Calculated properties

amorphous tantalum niobium lanthanum oxide (Ta0.67Nb0.24La0.09O2.41) was studied in r2SCAN (remark: a learned potential made the glass), where its low-frequency dielectric constant equals 24.559.
Within r2SCAN, amorphous Ge-Zr-O (cation ratio Ge:Zr = 70:30) (remark: a learned potential made the glass) is found to have a low-frequency dielectric constant of 9.749.
Within r2SCAN, amorphous In91Zn9 oxide (remark: a learned potential made the glass) is found to have a low-frequency dielectric constant of 15.690.
amorphous aluminum silicon calcium oxide (Al0.77Si0.13Ca0.1O1.515) was studied in r2SCAN (remark: a learned potential made the glass), where its low-frequency dielectric constant equals 8.272.
Within r2SCAN, amorphous SiBAlZrON (11.3 at.% Si, 10.9 at.% B, 10.5 at.% Al, 6.2 at.% Zr, 49.5 at.% O and 11.6 at.% N) (remark: a learned potential made the glass) is found to have a low-frequency dielectric constant of 7.778.
Within r2SCAN, amorphous aluminum hafnium silicon oxide (Al0.47Hf0.37Si0.16O1.765) (remark: a learned potential made the glass) is found to have a low-frequency dielectric constant of 11.624.
amorphous Te-Si-Ge (36 at.% Si and 24 at.% Ge, balance Te) was studied in r2SCAN (remark: a learned potential made the glass), where its low-frequency dielectric constant equals 16.725.
amorphous SiZrON (30.5 at.% Si, 9.6 at.% Zr, 19.2 at.% O and 40.7 at.% N) was studied in r2SCAN (remark: a learned potential made the glass), where its low-frequency dielectric constant equals 11.636.
Within r2SCAN, amorphous AlSiZrYON (20.1 at.% Al, 9.6 at.% Si, 8 at.% Zr, 2.4 at.% Y, 41.3 at.% O and 18.5 at.% N) (remark: a learned potential made the glass) is found to have a low-frequency dielectric constant of 12.550.
Within r2SCAN, amorphous SiAlON (24.9 at.% Si, 14 at.% Al, 41.5 at.% O and 19.5 at.% N) (remark: a learned potential made the glass) is found to have a low-frequency dielectric constant of 6.780.
amorphous IGTO (Sn:In:Ga = 57:32:11) was studied in r2SCAN (remark: a learned potential made the glass), where its low-frequency dielectric constant equals 14.905.
Within r2SCAN, amorphous tantalum lanthanum aluminum oxide (Ta0.79La0.14Al0.07O2.29) (remark: a learned potential made the glass) is found to have a low-frequency dielectric constant of 17.567.